Calculated properties

tetragonal Nb2Sn (No. 139)
functional: DFT (r2SCAN)
phonon-limited resistivity at 300 K: 23.0 μΩ cm

rhombohedral CuZnF6 (No. 148), T/K = 300
functional: DFT (r2SCAN)
frequency below which heat is carried (50%): 65 cm-1
frequency below which heat is carried (90%): 178 cm-1

Ba4BiPO (I4mm), holes
functional: HSE06+SOC
Seebeck coefficient at 600 K (doping 1e+18 per cm³): 469 μV/K
Seebeck coefficient at 600 K (doping 1e+19 per cm³): 277 μV/K
Seebeck coefficient at 600 K (doping 1e+20 per cm³): 114 μV/K
Seebeck coefficient at 600 K (doping 1e+21 per cm³): 33 μV/K

C15 YIr2 (Fd-3m)
functional: DFT (r2SCAN)
resistivity rise at 300 K: 0.35 % per K
resistivity at 77 K: 14 μΩ cm
resistivity of 8nm wire along best of three axes at 300 K: 110 μΩ cm
current weighted mean free path at 300 K: 3.7 nm
Drude lifetime at 300 K: 10 fs
electronic thermal conductivity by Wiedemann Franz at 300 K: 10 W/(m K)

rhombohedral KTe3O6F (No. 148)
functional: DFT (r2SCAN)
rms displacement at 298 K (K, c): 0.145 Å
rms displacement at 298 K (K, perpendicular to c): 0.156 Å
rms displacement at 298 K (Te, c): 0.125 Å
rms displacement at 298 K (Te, perpendicular to c): 0.100 Å
rms displacement at 298 K (O, c): 0.154 Å
rms displacement at 298 K (O, perpendicular to c): 0.130 Å

monoclinic AsS2 (No. 5)
functional: hybrid DFT (HSE06)
electronic permittivity: 6.68
refractive index: 2.58
birefringence: 0.671
reflectance below the gap: 0.195
electronic polarisability: 11.0 Å³ per formula unit

α-NaSbS2, holes
functional: HSE06+SOC
Seebeck coefficient at 300 K (doping 1e+18 per cm³): 384 μV/K
Seebeck coefficient at 300 K (doping 1e+19 per cm³): 196 μV/K
Seebeck coefficient at 300 K (doping 1e+20 per cm³): 63 μV/K

Cu3TaTeS3 (R3m)
functional: DFT (r2SCAN)
mean phonon frequency (Cu): 127 cm-1
mean phonon frequency (Ta): 160 cm-1
mean phonon frequency (Te): 122 cm-1
mean phonon frequency (S): 274 cm-1

xenotime HoPO4, T/K = 600
functional: DFT (r2SCAN)
frequency below which heat is carried in 100 nm grains (50%): 82 cm-1
frequency below which heat is carried in 100 nm grains (90%): 235 cm-1

tetragonal Bi2O2Te (No. 139), electrons
functional: HSE06+SOC
Seebeck coefficient at 600 K (doping 1e+18 per cm³): -16 μV/K
Seebeck coefficient at 600 K (doping 1e+19 per cm³): -42 μV/K
Seebeck coefficient at 600 K (doping 1e+20 per cm³): -108 μV/K

V2O2(CN2) (P-3m1), at 600 K
functional: DFT (r2SCAN)
frequency below which heat is carried in 100 nm grains (50%): 150 cm-1
frequency below which heat is carried in 100 nm grains (90%): 311 cm-1

CuZnGaSe3 (Cm), at 300 K
functional: DFT (r2SCAN)
lattice thermal conductivity within one 100 nm grain (a): 3.5 W/(m K)
lattice thermal conductivity within one 100 nm grain (b): 4.3 W/(m K)
lattice thermal conductivity within one 100 nm grain (c): 3.2 W/(m K)